Calculated properties

L12 Pt₃Zn, lattice parameters set to CoPt₃ values / LDA (remark: without LO-TO splitting) / highest zone-center phonon 224 cm-1
CsAlS2 [Ama2] / r²SCAN / volume 35 Å³/atom
Lu₂N [No. 166] / PET-OMat-S (machine-learned potential) / lowest optical phonon at the zone centre (negative if imaginary) 95.20 cm⁻¹
LaAgZnAl2 [I-4m2] / GGA-PBEsol / density of states within about 0.2 eV of the Fermi level 0.419 states/eV per atom / shear modulus (Hill average) 39.14 GPa / Young's modulus (Hill average) 101.2 GPa / elastic constant C11 137.9 GPa / elastic constant C12 38.98 GPa / elastic constant C13 65.11 GPa
ZnGa4P4S [R3m] / HSE / calculated band gap 2.3 eV
AuHfTi₂ [No. 123] / HISS / lowest optical phonon at the zone centre (negative if imaginary) 64.40 cm⁻¹
SrPb2SnO [P4/mmm] / GGA-PBEsol (remark: doubtful) / density of states within about 0.2 eV of the Fermi level 0.207 states/eV per atom
B₂GaN₂P [No. 119], ε_biax = -0.5% in the (110) plane / DD-r2SCANH / calculated smallest direct gap 2.028 eV
AgCd2Ga [R3m] / PET-MAD-S 1.6 (machine-learned potential) / bulk modulus 62 GPa
La2C2P4ClF [Pm] / HSE / volume 22 Å³/atom
AlNb₂V₃ [No. 166] / HSE / density of states within about 0.4 eV of the Fermi level 0.808 states/eV per atom
HfS₃Se₃Zr₂ [No. 1] / r2SCAN+D3(BJ) (remark: without LO-TO splitting) / highest zone-center phonon 309 cm-1
Bi₂OSr₄ [No. 139] / HSE12+SOC / highest zone-centre vibration of the computed cell 276.4 cm⁻¹
AlBN₂ [No. 115], ε_[100] = -1.5%, uniaxial / GGA-PBEsol / volume 8 Å³/atom
BeMgS₄Zn₂ [No. 111] / M06-SX / calculated band gap 4.3 eV
AgIrNi₂ [No. 166] / LDA (remark: doubtful: it includes the strain energy of another functional's geometry) / formation energy 0.2 eV/atom
PtCdAg2 [P4mm] / GGA-PBEsol / formation energy -0.1 eV/atom
C₄HfMo₂Si [No. 156] / GGA-PBEsol / volume 13 Å³/atom
AgGaMg₂Te₄ [No. 121], ε_[001] = +3%, uniaxial / PET-OMAD-S (machine-learned potential) / lowest optical phonon at the zone centre (negative if imaginary) 45.03 cm⁻¹
Cu₂IrTa [No. 139] / HLE17 / density of states within about 0.2 eV of the Fermi level 0.614 states/eV per atom / mean Fermi velocity 4.025 10⁵ m/s
InMnP [No. 129], lattice parameters set to MgMnP values / PBEsol+SOC / density of states within about 0.2 eV of the Fermi level 0.931 states/eV per atom / largest spin moment on one atom 0.869 μB / largest orbital moment on one atom, in size 0.012 μB
PtWZr₆ [No. 139], lattice parameters set to Nb₆WPt values / HSE / calculated band gap 0.0 eV
CuKMgSe₂ [No. 13] / HLE16 / hole mass (harmonic mean over directions) 1.624 m_e
AuLaO₂ [No. 166], ε_biax = +1.5% in the (0001) plane / BLYP / calculated smallest direct gap 2.925 eV